Computed values

At the DFT-r2SCAN level, HfIr [Cmcm, #63] shows a magnetic moment of 0.0 μB/atom.

At the DFT-r2SCAN level, Hf2Zn [I4/mmm] shows a magnetic moment of 0.0 μB/atom.

According to DFT-r2SCAN, Ca3Rh3SiAs2 [P-62m, #189] has a magnetic moment of 0.0 μB/atom.

According to DFT-r2SCAN, ZnAl [P4/mmm, #123] has an E_form of 0.0 eV/atom.

At the DD-r2SCANH with spin-orbit coupling level, Tl3NbO4 [P-3, #147] shows an offset of the lowest direct gap above the band gap computed with DD-r²SCANH of 0.30 eV.

According to DFT-r2SCAN, WBeB [P-6m2] has a density ρ of 12.21 g cm⁻³, a cohesive energy of the solid of 6.27 eV/atom and a D(E_F) of 0.251 per eV per atom.

At the DFT-PBEsol level, TaReO6 [R3] shows a density ρ of 6.88 g cm⁻³.

According to DFT-r2SCAN, NbFeRu2 [P4/mmm, #123] has a magnetic moment of 0.0 μB/atom.

At the DFT-PBEsol level, MgCoGe [P4/nmm] shows a mean atomic volume of 15 Å3/atom.

At the DFT-HSE06 level, Mg2ZnO3 [I4/mmm, #139] shows a mean atomic volume of 9 Å3/atom.

At the DFT-r2SCAN level, Cs3AuGe4 [Pmmn, #59] shows a magnetic moment of 0.0 μB/atom.

According to DFT-r2SCAN, Li2WO4(IV) has a density ρ of 6.19 g cm⁻³, an energy relative to competing phases of 26 meV atom⁻¹ and a cohesive energy of the solid of 5.61 eV/atom.

According to r2SCAN+rVV10, BaSnF6 [R-3] has a density ρ of 5.41 g cm⁻³, an energy relative to competing phases of -121 meV atom⁻¹ and a cohesive energy of the solid of 4.80 eV/atom.

At the DFT-r2SCAN level, Mg2NbBO6 [Pnma, #62] shows an E_form of -2.9 eV/atom.

According to a learned potential, which relaxed it where DFT didn't, LuY5Rh4 [P4/mmm, #123] has a volume after relaxation with a machine-learning potential only of 22.02 Å3/atom, a formation energy from geometry optimization with a machine learning interatomic potential alone of -0.679 eV/atom and a distance to the convex hull for the structure optimised solely with a machine-learnt potential of 103 meV atom⁻¹.

At the DFT-r2SCAN level, NiGe [P4/nmm, #129] shows a density ρ of 8.41 g cm⁻³, an energy relative to competing phases of 122 meV atom⁻¹, a cohesive energy of the solid of 4.41 eV/atom and a D(E_F) of 0.29 per eV per atom.

According to DFT-r2SCAN, CaCu2Si2 [I4/mmm, #139] has a current spin polarisation (positive for majority spin) of 0.0 %.

According to r2SCAN+rVV10, HgZn3O4 [I-4m2] has an E_form of -1.3 eV/atom.

According to DFT-r2SCAN, Re3Os4N [P-6m2, #187] has a magnetic moment of 0.0 μB/atom.

At the DFT-HSE06 level, Ba2Cd2As3 [C2/m, #12] shows a computed band gap of 0.7 eV.

According to DFT-r2SCAN, YMgGa [P-62m, #189] has a localized surface plasmon resonance quality factor −ε_1/ε_2 at 633 nm of 0.09, a R(633 nm) of 60 %, a T_vis (daylight, 10 nm thick film) of 18 % and a polarization-dependent reflectance difference (633 nm) of 2 points.

According to an independent-particle absorption spectrum (r2SCAN, shifted to HSE06's gap), CaSeBr [P21/c, #14] (remark: by direct transitions alone, 0.56 eV above the indirect gap) has an absorption onset (α = 1 μm⁻¹) of 2.08 eV.

According to r2SCAN+D4, grumiplucite (Bi2HgS4) [C2/m] has a magnetic moment of 0.0 μB/atom.

At the DFT-r2SCAN level, YIrGe [Pnma, #62] shows a current spin polarisation (positive for majority spin) of 0.0 %, a minimum plasma frequency over all directions of 2.11 eV, an ω_p (maximum over directions) of 2.93 eV, a resistivity–MFP product of 29.7 10⁻¹⁶ Ω m², a resistivity × electron MFP, best axis of 23.1 10⁻¹⁶ Ω m² and a resistivity × electron MFP, worst axis of 40.3 10⁻¹⁶ Ω m².